When As₂PbS₄ in Pnma is calculated with PBE, the theoretical lowest direct bandgap is 0.934 eV.
When SnHfO3 in R-3 (-3% biaxial strain in the (0001) plane) is calculated with PBE0@PBE, the theoretical lowest direct bandgap is 4.787 eV.